First-principles data

- indium phosphide [F-43m], compression ∥ [111], all other σ_ij = 0: DFT-r2SCAN length of the most stretched In–P bond at 0% compressive strain 2.558 Å, length of the most stretched In–P bond at 0.8% compressive strain 2.556 Å, length of the most stretched In–P bond at 2% compressive strain 2.553 Å, length of the most stretched In–P bond at 4% compressive strain 2.549 Å, length of the most stretched In–P bond at 6% compressive strain 2.547 Å, length of the most stretched In–P bond at 8% compressive strain 2.545 Å